A neutral O interstitial in Cd6ZnTe7 (R3m) (42-atom cell, from the pure elements) was studied in r²SCAN+rVV10 (remark: doubtful: it includes the strain energy of another functional's geometry), where its ΔE<sub>f</sub> equals -0.8 eV.
The V<sub>Np</sub> (q = 0) defect in rock-salt NpN (N-rich case, periodic cell with 32 atoms) was studied in DFT-PBEsol, where its ΔE<sub>f</sub> equals 1.3 eV.
Within DFT (r2SCAN), the V<sub>Fe</sub> (q = 0) defect in ferropseudobrookite (FeTi<sub>2</sub>O<sub>5</sub>) (pure-element reservoirs, 48-atom supercell) is found to have a ΔE<sub>f</sub> of 0.7 eV.
Within DFT-PBEsol, the V<sub>Cu</sub> (q = 0) defect in Co<sub>4</sub>Cu (I4/mmm, #139) (Cu-rich case, periodic cell with 25 atoms) is found to have a ΔE<sub>f</sub> of 1.6 eV.
The Pd<sub>Zr</sub> (q = 0) defect in MgZrPtPd (F-43m, #216) (pure-element reservoirs, 32-atom supercell) was studied in DFT-PBEsol, where its ΔE<sub>f</sub> equals 1.3 eV.
The V<sub>Sc</sub> (q = 0) defect (site 1 of 3) in Y<sub>2</sub>Sc<sub>3</sub>InN<sub>6</sub> (Pm, #6) (pure-element reservoirs, 24-atom supercell) was studied in DFT (LDA) (remark: doubtful: it includes the strain energy of another functional's geometry), where its ΔE<sub>f</sub> equals 9.4 eV.
Within r²SCAN+D3(BJ)+SOC, a neutral Mg-on-Zn antisite in Mg2ZnSb2 (P3m1) (45-atom cell, from the pure elements) (remark: doubtful: it includes the strain energy of another functional's geometry) is found to have a ΔE<sub>f</sub> of -0.8 eV.
Within PET-OMat-S (machine-learned potential), the Ni<sub>Pd</sub> (q = 0) defect (next to 4 Au, 4 In and 3 Pd) in PdNiAuIn<sub>2</sub> (P3m1, #156) (pure-element reservoirs, 30-atom supercell) is found to have a ΔE<sub>f</sub> of 0.6 eV.
Within PET-MAD-S 1.6 (machine-learned potential), the Mg<sub>Ge</sub> (q = 0) defect in antifluorite Mg<sub>2</sub>Ge (Fm-3m, #225) (Ge-rich case, periodic cell with 24 atoms) is found to have a ΔE<sub>f</sub> of 4.0 eV.
Within DFT-PBEsol, the V<sub>C</sub> (q = 0) defect (site 4 of 4) in Ge<sub>7</sub>SiC<sub>4</sub> (P3m1, #156) (pure-element reservoirs, 36-atom supercell) is found to have a ΔE<sub>f</sub> of 0.4 eV.
A neutral V-on-Ti antisite in TiV3 (Fm-3m) (32-atom cell, V-rich) was studied in DFT (r2SCAN), where its ΔE<sub>f</sub> equals -0.1 eV.
A neutral C interstitial in Cr2Pd9Sb (P4/mmm) (24-atom cell, from the pure elements) was studied in MS-PBEl (remark: doubtful: it includes the strain energy of another functional's geometry), where its ΔE<sub>f</sub> equals 1.5 eV.
Within TM, the V<sub>S</sub> (q = 0) defect in Pu<sub>2</sub>O<sub>2</sub>S (P-3m1, #164) (pure-element reservoirs, 30-atom supercell) (remark: doubtful: it includes the strain energy of another functional's geometry) is found to have a ΔE<sub>f</sub> of 4.6 eV.
Within DFT (r2SCAN), a neutral C interstitial in RuCu4Al10 (I4/mmm) (30-atom cell, from the pure elements) (remark: doubtful: a reported test of magnetic order or of stability may not show what is said of it) is found to have a ΔE<sub>f</sub> of 1.3 eV.
The V<sub>Cu</sub> (q = 0) defect in a sheet of CuAlTe<sub>2</sub> (pure-element reservoirs, 36-atom supercell) was studied in hybrid DFT (HSE06) (remark: doubtful: it includes the strain energy of another functional's geometry), where its ΔE<sub>f</sub> equals 0.7 eV.
The V<sub>Mo</sub> (q = 0) defect (site 1 of 5) in WMo<sub>5</sub>Ir<sub>4</sub>Pt<sub>2</sub> (Pmm2, #25) (pure-element reservoirs, 48-atom supercell) was studied in r²SCAN+D3(BJ), where its ΔE<sub>f</sub> equals 2.8 eV.
The V<sub>Hf</sub> (q = 0) defect (site 2 of 2) in Hf<sub>2</sub>ZrN<sub>2</sub> (R3m, #160) (pure-element reservoirs, 35-atom supercell) was studied in PET-OMat-S (machine-learned potential), where its ΔE<sub>f</sub> equals 2.5 eV.
Within optB88-vdW, the V<sub>Au</sub> (q = 0) defect in AgAuAl<sub>2</sub>O<sub>4</sub> (P-6m2, #187) (pure-element reservoirs, 32-atom supercell) (remark: doubtful: it includes the strain energy of another functional's geometry) is found to have a ΔE<sub>f</sub> of 0.3 eV.
Within DFT-PBEsol, a neutral missing oxygen atom (site 1 of 2) in WCoMg2O6 (R3) (40-atom host supercell, chemical potentials taken from the elemental phases) is found to have a ΔE<sub>f</sub> of 5.0 eV.
Within r²SCAN+D4, the Bi<sub>Sr</sub> (q = 0) defect in Sr<sub>2</sub>LuBiO<sub>6</sub> (C2/m, #12) (pure-element reservoirs, 30-atom supercell) is found to have a ΔE<sub>f</sub> of 5.0 eV.
The Ga<sub>i</sub> (q = 0) defect in Ti<sub>3</sub>GaC (Cmmm, #65) (pure-element reservoirs, 30-atom supercell) was studied in SevenNet-0 (machine-learned potential), where its ΔE<sub>f</sub> equals 0.9 eV.
Within DFT-PBEsol, a neutral Rh-on-Pd antisite in Y3RhPd2In2Sn (Cm) (27-atom cell, from the pure elements) is found to have a ΔE<sub>f</sub> of 0.3 eV.
Within optB86b-vdW, the Pt<sub>Si</sub> (q = 0) defect (site 4 of 8) in Ti<sub>6</sub>PtNiSi<sub>8</sub> (Pm, #6) (pure-element reservoirs, 32-atom supercell) (remark: doubtful: it includes the strain energy of another functional's geometry) is found to have a ΔE<sub>f</sub> of -0.5 eV.
Within MACE-MPA-0 (machine-learned potential), the V<sub>Zn</sub> (q = 0) defect (site 1 of 4) in Mg<sub>3</sub>CdZn<sub>4</sub>O<sub>8</sub> (P3m1, #156) (pure-element reservoirs, 48-atom supercell) is found to have a ΔE<sub>f</sub> of 4.8 eV.
Within hybrid DFT (HSE06), the V<sub>Ag</sub> (q = 0) defect in Ag<sub>2</sub>CuTiS<sub>4</sub> (I-42m, #121) (pure-element reservoirs, 40-atom supercell) (remark: doubtful: it includes the strain energy of another functional's geometry) is found to have a ΔE<sub>f</sub> of 1.6 eV.
Within SCAN+rVV10, the V<sub>Hg</sub> (q = 0) defect (site 2 of 2) in Cd<sub>3</sub>Hg<sub>2</sub>ZnTe<sub>6</sub> (Pm, #6) (pure-element reservoirs, 24-atom supercell) (remark: doubtful: it includes the strain energy of another functional's geometry) is found to have a ΔE<sub>f</sub> of 1.9 eV.
A neutral Pb vacancy in TiPdPb (F-43m) (24-atom cell, from the pure elements) was studied in WC (remark: doubtful: it includes the strain energy of another functional's geometry), where its ΔE<sub>f</sub> equals 4.4 eV.
Within DFT (r2SCAN), the V<sub>Lu</sub> (q = 0) defect in Ra<sub>2</sub>LuMoO<sub>6</sub> (Fm-3m, #225) (pure-element reservoirs, 40-atom supercell) is found to have a ΔE<sub>f</sub> of 5.1 eV.
Within hybrid DFT (HSE06), the V<sub>Ni</sub> (q = 0) defect (7-fold site) in SrCaNi<sub>4</sub>Sn<sub>2</sub> (P-6m2, #187) (pure-element reservoirs, 32-atom supercell) (remark: doubtful: it includes the strain energy of another functional's geometry) is found to have a ΔE<sub>f</sub> of 0.4 eV.
A neutral Ti vacancy in Ti2Mo2C3 (R-3m) (28-atom cell, from the pure elements) was studied in DFT (r2SCAN), where its ΔE<sub>f</sub> equals 7.3 eV.
Within DFT-PBEsol, the V<sub>K</sub> (q = 0) defect (site 1 of 2) in K<sub>3</sub>CoN<sub>6</sub>O<sub>12</sub> (Fm-3, #202) (pure-element reservoirs, 44-atom supercell) is found to have a ΔE<sub>f</sub> of 5.0 eV.
Within PET-OMat-S (machine-learned potential), the V<sub>Ir</sub> (q = 0) defect in RuIr<sub>3</sub>Co<sub>3</sub> (P6<sub>3</sub>/m, #176) (pure-element reservoirs, 28-atom supercell) is found to have a ΔE<sub>f</sub> of 1.8 eV.